gaseous [Hf(SH)4]2
functional: PBE0-D3(BJ)
shortest Hf–S bond distance between the central atom and a ligand: 2.413 Å
longest Hf-S bond length, centre to ligand: 2.836 Å
IAO partial charge of the central Hf atom: 1.04 e
q_Bader(Hf), central atom: 2.26 e
internuclear distance between the central atoms: 3.492 Å